First-principles data

At the GGA-PBEsol level, Pb3Zr2O7 in #139 shows a mean atomic volume of 14.9 Å^3/atom.